Computed values

compound  space group  system  functional  remark  ¹⁷O A-tensor eigenvalue of smallest magnitude [MHz]  intermediate-magnitude principal value of the ¹⁷O hyperfine tensor [MHz]  ¹⁷O HFC principal value Aii (greatest in magnitude) [MHz]  core spin-polarisation contribution to A_iso(¹⁷O) [MHz]
alpha-alumina  R-3c  C-for-Al substitution, charge +2, spin 1/2, about C1 symmetry, nucleus: O with 3 Al at 1.77 to 1.86 Å, 2.73 Å from the atom with the most spin  HSE  -  -0.01  -0.05  -11.6  2.89
alpha-quartz SiO2  P3221  Mg on Si's site next to N on O's site, charge -1, spin 1, about C1 symmetry, nucleus: O with 2 Si at 1.60 to 1.62 Å, 2.69 Å from the atom with the most spin  HSE  -  0.99  2.14  -6.83  2.50
ordered Hf0.5Zr0.5O2  Pc  Ga-for-Hf substitution, polar orthorhombic phase, Hf and Zr in alternate (001) planes, charge 0, spin 1/2, about C1 symmetry, nucleus: O with 1 Hf at 2.03 Å, 1 Ga at 2.05 Å and 1 Zr at 2.15 Å, 2.55 Å from the atom with the most spin  HSE  a lower, rearranged state exists  -0.01  -0.29  -38.3  10.5
monoclinic hafnium oxide  P2_1/c  complex formed by a Ti-for-Hf substitution and an O vacancy, charge -1, spin 1/2, on the O site with 3 Hf at a mean 2.08 Å, about C1 symmetry, nucleus: O with 3 Hf at 2.10 to 2.22 Å and 1 Ti at 2.19 Å, 2.19 Å from the atom with the most spin  HSE  -  -0.04  2.62  6.73  -0.34